First-principles data

r²SCAN run on Zr5Si2As2 [Cmce] finished: net spin moment = 0.00 Bohr magnetons per atom